First-principles data

Q: What does r2SCAN+rVV10 give for the (0001) facet of Ni2Te (P-3m1, trigonal) (NSP calculation)?
A: The work function is 4.24 eV.

Q: What does HSE give for BaLa2MgO5 (I4/mcm)?
A: The theoretical least direct gap is 4.98 eV.

Task: estimate the HSE result for Cu2HgSnTe3Se (Cm).
Answer: theoretical band gap 0.29 eV

Task: estimate the r²SCAN result for MnRh5Zn6 (Immm).
Answer: root-mean-square Fermi velocity 5.57 10⁵ m/s, plasma frequency along a 4.45 eV, plasma frequency along b 3.93 eV and plasma frequency along c 4.15 eV

Q: What does vdW-DF3-opt2 give for TiGeTe4 (Cmc21)?
A: The energy of formation is -0.38 eV/atom.

Task: estimate the r²SCAN result for a neutral missing Si atom in RbBiSiS4 (P2_1/c, monoclinic).
Answer: change of the net moment by a vacancy 0.00 μB

Q: What does r2SCAN+U+rVV10 give for Fe10OF19 (Amm2)?
A: The density is 4.33 g/cm³ and the energy above competing phases is 10 meV/atom.

Task: estimate the HSE result for AgIr(SO4)2 (C2/m, monoclinic).
Answer: theoretical band gap 3.66 eV

Task: estimate the r2SCAN+rVV10 result for Hf3B4 (Immm, orthorhombic).
Answer: density 11.91 g/cm³, energy above competing phases 7 meV/atom, cohesive energy 7.40 eV/atom and states at Fermi level 0.24 per eV per atom

Q: What does HSE give for sulphotsumoite (Bi3Te2S)?
A: The theoretical least direct gap is 0.16 eV and the theoretical band gap with spin-orbit coupling is 0.06 eV.

Task: estimate the r2SCAN+U result for BaMg2(PO4)2 (I4_1/acd, tetragonal).
Answer: shear modulus 65 GPa and Young's modulus 163 GPa

Q: What does r²SCAN give for the (01-12) surface of Zn8InTi7F48 (R-3)?
A: The surface energy is 0.34 J/m2.